## polar o-Hf0.5Zr0.5O2 with 6.25% of the cations replaced by Ge, (001) film at -1% biaxial strain, one quasi-random Hf15Zr15Ge2O64 cell, uniform polarization reversal with the polar and spacer layers swapping roles
r2SCAN+rVV10 results
remark: not checked against measurements
transition-state energy for polarization switching, relative to the initial polar state: 36.5 meV per formula unit
reaction energy of polarization switching, E_final − E_initial, without dopant rearrangement: 0.3 meV per formula unit
ferroelectric polarization Ps along c, half of the total reversal 2P_s: 48.2 μC/cm²

## wz-GaN:Mg,Hf with 4.17% Mg and 4.17% Hf as percentages of all cation sites, stress-free, one quasi-random Ga44Mg2Hf2N48 cell, lowest unconstrained path found for polarization reversal in 48 formula units
r2SCAN+rVV10 results
remark: not checked against measurements
transition-state energy for polarization switching, relative to the initial polar state: 114.4 meV per formula unit

## Cd-substituted polar orthorhombic HfO2 with Cd on 6.25% of cation sites and 3.12% of the O sites vacant to compensate it, stress-free, one quasi-random Hf30Cd2O62 cell, uniform polarization reversal with the polar and spacer layers swapping roles
r2SCAN results
remark: not checked against measurements
transition-state energy for polarization switching, relative to the initial polar state: 72.7 meV per formula unit
reaction energy of polarization switching, E_final − E_initial, without dopant rearrangement: 39.0 meV per formula unit
ferroelectric polarization Ps along c, half of the total reversal 2P_s: 47.0 μC/cm²

## Ba-substituted polar orthorhombic HfO2 with Ba on 3.12% of cation sites and 1.56% of the O sites vacant to compensate it, (111) film at +3% biaxial strain, one quasi-random Hf31BaO63 cell, uniform polarization reversal with oxygen crossing the cation planes, through Pbcm
HSE06 on r2SCAN+rVV10 geometries results
remark: not checked against measurements
transition-state energy for polarization switching, relative to the initial polar state: 201.8 meV per formula unit

## Y-substituted polar orthorhombic HfO2 with Y on 6.25% of cation sites and 1.56% of the O sites vacant to compensate it, stress-free, one quasi-random Hf30Y2O63 cell, lowest unconstrained path found for polarization reversal in 32 formula units
LDA results
remark: not checked against measurements
transition-state energy for polarization switching, relative to the initial polar state: 49.5 meV per formula unit

## polar orthorhombic (Pca21) Hf0.5Zr0.5O2 with Y on 6.25% of the cation sites and compensating vacancies on 1.56% of the O sites, (001) film at -1% biaxial strain, one quasi-random Hf15Zr15Y2O63 cell, uniform polarization reversal with the polar and spacer layers swapping roles
r2SCAN+rVV10 results
remark: not checked against measurements
transition-state energy for polarization switching, relative to the initial polar state: 51.7 meV per formula unit
reaction energy of polarization switching, E_final − E_initial, without dopant rearrangement: 20.7 meV per formula unit
ferroelectric polarization Ps along c, half of the total reversal 2P_s: 51.5 μC/cm²

## polar orthorhombic (Pca21) HfO2 with La on 6.25% of the cation sites, Gd on 6.25% of the cation sites and compensating vacancies on 3.12% of the O sites, stress-free, one quasi-random Hf28La2Gd2O62 cell, lowest unconstrained path found for polarization reversal in 32 formula units
r2SCAN+rVV10 results
remark: not checked against measurements
transition-state energy for polarization switching, relative to the initial polar state: 14.4 meV per formula unit

## Al0.67Sc0.33N (wurtzite), B content 16.7% of cation sites, (0001) film at -2% biaxial strain, one quasi-random Al24Sc16B8N48 cell, lowest unconstrained path found for polarization reversal in 48 formula units
HSE06 on r2SCAN+rVV10 geometries results
remark: not checked against measurements
transition-state energy for polarization switching, relative to the initial polar state: 57.8 meV per formula unit

## wurtzite-structure GaN with 18.8% cation-site occupancy by hafnium and 6.25% charge-compensating metal-site vacancies, stress-free, one quasi-random Ga36Hf9N48 cell, uniform polarization reversal through the layered hexagonal structure
r2SCAN+rVV10 results
remark: not checked against measurements
transition-state energy for polarization switching, relative to the initial polar state: 237.0 meV per formula unit
reaction energy of polarization switching, E_final − E_initial, without dopant rearrangement: -2.4 meV per formula unit
ferroelectric polarization Ps along c, half of the total reversal 2P_s: 110.1 μC/cm²

## polar o-ZrO2 with 3.12% of the cations replaced by Ce, stress-free, one quasi-random Zr31CeO64 cell, lowest unconstrained path found for polarization reversal in 32 formula units
r2SCAN+rVV10 results
remark: not checked against measurements
transition-state energy for polarization switching, relative to the initial polar state: 36.0 meV per formula unit

## Al-substituted polar orthorhombic Hf0.5Zr0.5O2 with Al on 6.25% of cation sites and 1.56% of the O sites vacant to compensate it, (001) film at -3% biaxial strain, one quasi-random Hf15Zr15Al2O63 cell, uniform polarization reversal with oxygen crossing the cation planes, through Pbcm
PBEsol results
remark: not checked against measurements
transition-state energy for polarization switching, relative to the initial polar state: 101.2 meV per formula unit
reaction energy of polarization switching, E_final − E_initial, without dopant rearrangement: 13.6 meV per formula unit
ferroelectric polarization Ps along c, half of the total reversal 2P_s: 70.0 μC/cm²

## Gd-substituted polar orthorhombic ZrO2 with Gd on 6.25% of cation sites and 1.56% of the O sites vacant to compensate it, (001) film at +3% biaxial strain, one quasi-random Zr30Gd2O63 cell, uniform polarization reversal with the polar and spacer layers swapping roles
r2SCAN+rVV10 results
remark: not checked against measurements; the path passes a structure below both polar states
transition-state energy for polarization switching, relative to the initial polar state: 5.9 meV per formula unit

## wz-AlN:Mg,Ta with 25% Mg and 12.5% Ta as percentages of all cation sites, stress-free, one quasi-random Al30Mg12Ta6N48 cell, lowest unconstrained path found for polarization reversal in 48 formula units
HSE06 on r2SCAN+rVV10 geometries results
remark: not checked against measurements
transition-state energy for polarization switching, relative to the initial polar state: 60.4 meV per formula unit

## Ca-substituted polar orthorhombic ZrO2 with Ca on 3.12% of cation sites and 1.56% of the O sites vacant to compensate it, stress-free, one quasi-random Zr31CaO63 cell, lowest unconstrained path found for polarization reversal in 32 formula units
r2SCAN+rVV10 results
remark: not checked against measurements
transition-state energy for polarization switching, relative to the initial polar state: 26.0 meV per formula unit

## Ca-substituted polar orthorhombic ZrO2 with Ca on 3.12% of cation sites and 1.56% of the O sites vacant to compensate it, (001) film at -2% biaxial strain, one quasi-random Zr31CaO63 cell, uniform polarization reversal through the tetragonal structure
PBEsol results
remark: not checked against measurements
transition-state energy for polarization switching, relative to the initial polar state: 32.8 meV per formula unit
reaction energy of polarization switching, E_final − E_initial, without dopant rearrangement: 16.7 meV per formula unit
ferroelectric polarization Ps along c, half of the total reversal 2P_s: 55.0 μC/cm²

## wurtzite AlN in which Zn replaces 6.25% of the cations and 2.08% of the N sites are left vacant for charge compensation, stress-free, one quasi-random Al45Zn3N47 cell, lowest unconstrained path found for polarization reversal in 48 formula units
r2SCAN results
remark: not checked against measurements
transition-state energy for polarization switching, relative to the initial polar state: 80.0 meV per formula unit

## Sc-substituted polar orthorhombic Hf0.5Zr0.5O2 with Sc on 12.5% of cation sites and 3.12% of the O sites vacant to compensate it, stress-free, one quasi-random Hf14Zr14Sc4O62 cell, uniform polarization reversal with the polar and spacer layers swapping roles
PBEsol results
remark: not checked against measurements
transition-state energy for polarization switching, relative to the initial polar state: 36.6 meV per formula unit
reaction energy of polarization switching, E_final − E_initial, without dopant rearrangement: 28.8 meV per formula unit
ferroelectric polarization Ps along c, half of the total reversal 2P_s: 40.9 μC/cm²

## Mg-substituted polar orthorhombic HfO2 with Mg on 3.12% of cation sites and 1.56% of the O sites vacant to compensate it, (111) film at +3% biaxial strain, one quasi-random Hf31MgO63 cell, uniform polarization reversal through the tetragonal structure
LDA results
remark: not checked against measurements; the tetragonal structure is no minimum here, so the path may pass by others
transition-state energy for polarization switching, relative to the initial polar state: 31.8 meV per formula unit
reaction energy of polarization switching, E_final − E_initial, without dopant rearrangement: 4.1 meV per formula unit
ferroelectric polarization Ps along c, half of the total reversal 2P_s: 44.1 μC/cm²

## Pca21-phase ZrO2 with tin on 6.25% of its cation sites and charge-uncompensated vacancies on 1.56% of its O sites, stress-free, one quasi-random Zr30Sn2O63 cell, uniform polarization reversal with oxygen crossing the cation planes, through Pbcm
r2SCAN+rVV10 results
remark: not checked against measurements
transition-state energy for polarization switching, relative to the initial polar state: 121.3 meV per formula unit
reaction energy of polarization switching, E_final − E_initial, without dopant rearrangement: 0.1 meV per formula unit
ferroelectric polarization Ps along c, half of the total reversal 2P_s: 67.2 μC/cm²

## ZnO (wurtzite), Be content 8.33% of cation sites, stress-free, one quasi-random Zn44Be4O48 cell, lowest unconstrained path found for polarization reversal in 48 formula units
LDA results
remark: not checked against measurements
transition-state energy for polarization switching, relative to the initial polar state: 63.2 meV per formula unit

## Ca-substituted polar orthorhombic HfO2 with Ca on 3.12% of cation sites, having compensating vacancies on 1.56% and uncompensated vacancies on 1.56% of its O sites, stress-free, one quasi-random Hf31CaO62 cell, uniform polarization reversal through the tetragonal structure
LDA results
remark: not checked against measurements
transition-state energy for polarization switching, relative to the initial polar state: 67.1 meV per formula unit
reaction energy of polarization switching, E_final − E_initial, without dopant rearrangement: 24.8 meV per formula unit
ferroelectric polarization Ps along c, half of the total reversal 2P_s: 52.3 μC/cm²

## AlN (wurtzite), In content 33.3% of cation sites, (0001) film at +1% biaxial strain, one quasi-random Al32In16N48 cell, lowest unconstrained path found for polarization reversal in 48 formula units
r2SCAN results
remark: not checked against measurements
transition-state energy for polarization switching, relative to the initial polar state: 83.4 meV per formula unit

## polar orthorhombic Hf0.5Zr0.5O2 (space group Pca2₁), (111) film at -3% biaxial strain, one quasi-random Hf16Zr16O64 cell, uniform polarization reversal through the tetragonal structure
LDA results
remark: not checked against measurements; the tetragonal structure is distorted
transition-state energy for polarization switching, relative to the initial polar state: 56.8 meV per formula unit
ferroelectric polarization Ps along c, half of the total reversal 2P_s: 62.5 μC/cm²

## GaN (wurtzite), Gd content 33.3% of cation sites, stress-free, one quasi-random Ga32Gd16N48 cell, uniform polarization reversal through the layered hexagonal structure
PBEsol results
remark: not checked against measurements
transition-state energy for polarization switching, relative to the initial polar state: 252.3 meV per formula unit
reaction energy of polarization switching, E_final − E_initial, without dopant rearrangement: 0.8 meV per formula unit